Calculated properties

| Compound | Symmetry | System | Functional | Remark | Result |
|---|---|---|---|---|---|
| Y2Te3 (diyttrium tritelluride) | R-3m | Mg_Y | r²SCAN+rVV10 with HSE06 band edges | - | (0/-) CTL above the VBM 0.05 eV; (0/-) CTL below the CBM 1.46 eV |
| Ca2Bi2Se5 | P-3m1 | Er on Ca's site | hybrid DFT (HSE06) | 4f levels left out | (+/0) CTL above the VBM 1.44 eV; (+/0) CTL below the CBM 0.00 eV |
| Sb2S3 (diantimony trisulfide) | P-1 | Mg_Sb, 2i Wyckoff site with reduced coordinates (0.39, 0.37, 0.83) | DD-RSH-CAM | - | (+/-) CTL above the VBM 1.10 eV; (+/-) CTL below the CBM 1.63 eV |
| β-Al2Ca3N4 | - | Al_i | r²SCAN with HSE06 band edges | - | (0/-) CTL above the VBM 3.71 eV; (0/-) CTL below the CBM 0.04 eV |